Simulation summary

Formula	Space group	Functional	Result
Y<sub>2</sub>CuGeBi	No. 194	r²SCAN	distance between the nearest copper and germanium atoms 2.46 Å; distance between the nearest yttrium and copper atoms 3.10 Å; distance between the nearest yttrium and bismuth atoms 3.11 Å
post-perovskite NaZnF3	Cmcm	r²SCAN	distance between the nearest zinc and fluorine atoms 2.01 Å; distance between the nearest sodium and fluorine atoms 2.27 Å
LaNiPdP<sub>2</sub>	No. 129	r²SCAN	distance between the nearest nickel and phosphorus atoms 2.32 Å; distance between the nearest palladium and phosphorus atoms 2.52 Å; distance between the nearest lanthanum and phosphorus atoms 3.07 Å
LaCo<sub>2</sub>Ni	No. 160	r²SCAN	Co–Co nearest-neighbor distance 2.36 Å; distance between the nearest cobalt and nickel atoms 2.38 Å; distance between the nearest lanthanum and cobalt atoms 2.77 Å
Cs2CeCl8	C2/m	r2SCAN+rVV10	Cl–Cl nearest-neighbor distance 2.03 Å; distance between the nearest cerium and chlorine atoms 2.59 Å; distance between the nearest cesium and chlorine atoms 3.49 Å
K<sub>3</sub>Mn<sub>2</sub>Cl<sub>2</sub>F<sub>5</sub>	No. 139	r2SCAN+U	distance between the nearest manganese and fluorine atoms 2.08 Å; distance between the nearest manganese and chlorine atoms 2.52 Å; distance between the nearest potassium and fluorine atoms 2.93 Å
Mg<sub>2</sub>Pt<sub>3</sub>Al<sub>5</sub>	No. 36	r²SCAN	distance between the nearest platinum and aluminum atoms 2.50 Å; distance between the nearest magnesium and platinum atoms 2.69 Å
Nb<sub>2</sub>Co<sub>3</sub>Ir<sub>3</sub>	No. 38	r²SCAN	Co–Co nearest-neighbor distance 2.57 Å; distance between the nearest cobalt and iridium atoms 2.60 Å; distance between the nearest niobium and iridium atoms 2.61 Å; distance between the nearest niobium and cobalt atoms 2.62 Å